TaPt2 in No. 63
functional: r2SCAN+SOC
formation enthalpy: -0.79 eV atom⁻¹

Al4SbBi3 in No. 215
functional: AM05
formation enthalpy: 0.07 eV atom⁻¹

WSiC2 in No. 186
functional: SevenNet-l3i5 (machine-learned potential)
formation enthalpy: 0.22 eV atom⁻¹

Al3As2Sb in P31m
functional: r2SCAN
formation enthalpy: -0.48 eV atom⁻¹

NaLaTiO4 in P4/nmm
functional: r2SCAN
formation enthalpy: -3.24 eV atom⁻¹

Sc3Os3Ge2Si in No. 189
functional: vdW-DF2
remark: doubtful: it includes the strain energy of another functional's geometry
formation enthalpy: -0.59 eV atom⁻¹

Ti3Au2Ga in No. 123
functional: optB88-vdW
formation enthalpy: -0.44 eV atom⁻¹

LuSc3O6 in No. 146
functional: MACE-MPA-0 (machine-learned potential)
formation enthalpy: -3.71 eV atom⁻¹

CrAu8 in No. 139
functional: PBEsol
formation enthalpy: 0.04 eV atom⁻¹

CsCuSi2 in No. 131
functional: PBEsol
formation enthalpy: 0.63 eV atom⁻¹

RuAl3 in Pm-3n
functional: HSE06
remark: doubtful: it includes the strain energy of another functional's geometry
formation enthalpy: -0.54 eV atom⁻¹

Sc2PbSnO6 in R3
functional: SevenNet-l3i5 (machine-learned potential)
formation enthalpy: -2.42 eV atom⁻¹

CaMg7Se8 in No. 216
functional: PBEsol+D3(BJ)
formation enthalpy: -1.25 eV atom⁻¹

Cu2PbTe3 in Imm2
functional: SOGGA
formation enthalpy: -0.01 eV atom⁻¹

ordered CdS0.5Se0.25Te0.25 in No. 156
functional: HSE06
formation enthalpy: -0.67 eV atom⁻¹

Rb2SiH6 in No. 225
functional: LDA
formation enthalpy: -0.32 eV atom⁻¹

In2Al2SbAs3 in P-4m2
functional: HSE06
formation enthalpy: -0.40 eV atom⁻¹

RbMgRhH6 in No. 216
functional: PBEsol
formation enthalpy: -0.20 eV atom⁻¹

Sn2GeC5 in No. 156
functional: PET-OMat-S (machine-learned potential)
formation enthalpy: 1.14 eV atom⁻¹

CsNa2Bi in No. 166
functional: MS-PBEl
formation enthalpy: -0.35 eV atom⁻¹

YHfZr2N in No. 123
functional: optB88-vdW
remark: doubtful: it includes the strain energy of another functional's geometry
formation enthalpy: -0.68 eV atom⁻¹

ordered In0.5Ga0.5N in No. 160
functional: HSE06
formation enthalpy: -0.15 eV atom⁻¹

SnGe4Pb7 in No. 156
functional: AM05+SOC
formation enthalpy: 0.19 eV atom⁻¹

ordered InP0.2Sb0.8 in No. 44
functional: r2SCAN
formation enthalpy: -0.25 eV atom⁻¹